DFT results

- SrGeF6 [Fm-3m]: r2SCAN meta-GGA volume 18.6 Å^3/atom
- Li3AgPu2S6 [C2/m]: r2SCAN meta-GGA volume 20.1 Å^3/atom